Simulation summary

Calculations on an In atom (bonded to 5 O at 2.00 to 2.39 Å) in amorphous In-Ga oxide (In:Ga = 2:1) (defect-free, quenched sample 4) with HSE06 on r²SCAN geometries (remark: such values missed their lab check, which had only other elements; a learned potential made the glass) yield a QCC C_Q for In-115 of 328 MHz.

With RPBE, we obtain for Si diffusion along the Σ7 (321)[-111] symmetric tilt grain boundary in bcc Mo (remark: the same calculation in r2SCAN missed its lab check) a diffusion barrier of the Si_MoV_Mo pair along [-111] of 1.55 eV, a diffusion barrier of the Si_MoV_Mo pair along [1-45] of 2.44 eV, a migration energy of the Si interstitial or interstitialcy along [-111] of 0.28 eV and a migration energy of the Si interstitial or interstitialcy along [1-45] of 2.92 eV.

With LAK on r²SCAN geometries, we obtain for a metal with a share of the trapped electrons at an O vacancy (charge 0) in Ga-Zn-O in the amorphous phase (Ga:Zn at. ratio 2:1) (remark: such values missed their lab check; a learned potential made the glass; some sites include a lasting rearrangement of the glass) an absolute ⁶⁷Zn C_Q (mean of 9 sites where that metal is Zn) of 25.8 MHz, a minimum magnitude of the ⁶⁷Zn quadrupolar coupling constant C_Q over 9 sites where that atom is Zn of 7.2 MHz, a largest absolute ⁶⁷Zn quadrupole coupling constant C_Q among 9 sites occupied by Zn of 51.1 MHz, a 1σ width of the distribution of zinc-67 quadrupolar coupling (C_Q) magnitudes over 9 Zn sites of 13.4 MHz, an average absolute value of e²qQ/h (C_Q) for ⁷¹Ga at 52 such sites occupied by gallium of 22.5 MHz and a lower end of the range of unsigned ⁷¹Ga quadrupole couplings C_Q at 52 such gallium sites of 11.5 MHz.

Calculations on the etch step (*O)SiF3 + HF(g) + H2O(g) → *OH + H2O(g) + SiF4(g) (HF breaking the last Si-O back bond, with H2O as the proton's relay; once the site has reacted with 2 HF) on amorphous SiO2 with 1.4 free OH per nm² (at the Si that starts bonded to F at 1.56, F at 1.57, F at 1.58 and O at 1.59 Å, whose 1.59 Å bond breaks, 1.45 nm² cell) with HSE06-D3(BJ)//r²SCAN+rVV10 with a CCSD(T) cluster correction (remark: not checked against measurements; one patch of a glass that a learned potential made; one site of one small amorphous model; the surface is metastable, as it has a lower form) yield a simultaneous adsorption energy of both reactant molecules (below zero when bound) of -1.13 eV, an E(separated products) − E(separated reactants) of 0.05 eV, a ΔE (separated reactants → adsorbed products) of -1.04 eV and an energy to remove the two co-adsorbed product molecules to the gas phase of 1.08 eV.

With HSE06-D3(BJ)//r²SCAN+rVV10, we obtain for the reaction ZrCl* + F* + HCl(g) → ZrCl2* + HF(g) at a top Zr atom (originally bonded to 6 F; already out on the surface, 6.4 Å from its lattice site) on fluorinated (-111)-oriented slab of monoclinic ZrO2 with 18.0 × 10¹⁴ fluorine atoms per cm² (for a reconstructed variant of the surface, lateral cell area 1.33 nm²) (remark: not checked against measurements; the surface has many rebuilt forms, and lower ones may exist; the surface is metastable, as it has a lower form) a ΔE_rxn for the ligand-uptake step of 0.17 eV.

With DFT-r2SCAN, we obtain for a Ga atom (neighbours O at 1.81, 1.86 and 1.88 Å; nearest metal Zn at 2.68 Å; 1.88 Å from the defect) with the most spin in its sphere at an O vacancy holding one H (charge 0; as H on metal; the missing O was bonded to 1 In, 1 Ga and 1 Zn; nearest metals Ga at 1.9 Å, Zn at 1.9 Å, In at 2.5 Å, Ga at 2.6 Å and In at 2.9 Å) in amorphous-phase InGaZnO4 (remark: not checked against measurements; a learned potential made the glass; it may ionize in a larger cell; this method's Ga and In couplings were 30 to 70% too small in two measured radicals; the isotropic part lacks core polarization; this form is never the stable one in HSE06) a ⁶⁹Ga isotropic hyperfine coupling constant of 1987 MHz, a ⁶⁹Ga principal hyperfine coupling (smallest in magnitude) of 1910 MHz, a principal ⁶⁹Ga hyperfine coupling constant of intermediate magnitude of 1912 MHz and a ⁶⁹Ga hyperfine principal value (largest in magnitude) of 2139 MHz.

Calculations on the aq. reaction producing H2SO4 + GeH(OH)(SiH3)(OSiH3) from S(O)2(OH)(OOH) + GeH(OH)(SiH3)2 (purely implicit solvation in pure water, undissociated molecules at 1 M) with r²SCAN-D4/SMD//B3LYP-D4 (remark: checked against only a few measurements) yield a Gibbs free energy of reaction at 25 °C of -452.0 kJ/mol.

Calculations on a nitrogen self-interstitial adjacent to boron substituting for gallium in GaN (charge +2, Cs symmetry, atom: the defect's B, with 3 N as neighbours) with DFT-r2SCAN yield a highest single-atom vibrational wavenumber with all other atoms frozen of 1031 cm⁻¹, a ν̃_E (intermediate-stiffness axis, all other atoms fixed) of 946 cm⁻¹ and an Einstein-oscillator wavenumber ν̃_E for one atom vibrating along its axis of smallest force constant in an otherwise rigid lattice of 641 cm⁻¹.

With r²SCAN + T-matrix, we obtain for Nb on Ga's site in β-Ga2O3 in C2/m (octahedral Ga site, charge +2) (remark: not checked against measurements; the defect's scattering is probably a little low; a charged defect's resonance can depend on the cell's size) a lowest phonon scattering resonance frequency (sharp or broad) from phase-shift analysis of 2.7 THz.

Calculations on vanadium substituting for silicon adjacent to phosphorus substituting for silicon in 4H-SiC in #186 (ground-state structure at each charge state q) with DFT-HSE06 (remark: not checked against measurements) yield a thermodynamic transition level ε(+1/0) relative to the valence band maximum at a hydrostatic volumetric strain of -1.5% of 1.564 eV, a thermodynamic transition level ε(+1/0) relative to the valence band maximum at a hydrostatic volumetric strain of +1.5% of 1.466 eV, a CTL (+1/0) referenced to the valence band edge, -2% in-plane biaxial strain on (001) of 1.560 eV, a CTL (+1/0) referenced to the valence band edge, +2% in-plane biaxial strain on (001) of 1.302 eV, a (+1/0) charge transition level above the VBM at -1% strain under uniaxial stress along [100], most favorable defect orientation of 1.474 eV and a (+1/0) charge transition level above the VBM at +1% strain under uniaxial stress along [100], most favorable defect orientation of 1.461 eV.

With DFT-r2SCAN, we obtain for O-site C with added H close to the a-HfO2/a-InGaZnO4 interface (at a depth of 0.9 Å in amorphous InGaZnO4 from interface 1) (remark: one site in one model; one charge is only metastable; the glass itself may hold the carrier; includes a wider rearrangement of the stack; the same calculation in HSE06 missed its lab check) a (+2/+1) charge transition level above the VBM of amorphous InGaZnO4 of 1.97 eV and a (0/-1) charge transition level above the VBM of amorphous InGaZnO4 of 1.94 eV.

Calculations on isolated Ga atom on substrate-free 1T-PtSe2 single layer with a cross-layer Se vacancy pair on nearest-neighbour top and bottom sites with HSE06+rVV10 on r²SCAN+rVV10 geometries (remark: not checked against measurements; leaving the opening costs more) yield a penetration barrier through the sheet from the landing site of 1.02 eV.